- SnIr₂La₂ (P4/mbm, No. 127), face: (0 0 1), rich: La: r2SCAN+rVV10 minimum surface energy among (001) terminations at the La-rich end of the chemical potential range 0.62 J m-2, work function of the most stable (001) termination in the La-rich limit 2.90 eV